3R-MoSSe in R3m, 2D form, layer number N = 1 / SevenNet-0+D3(BJ) (machine-learned potential) / energy of cleavage 0.51 J m-2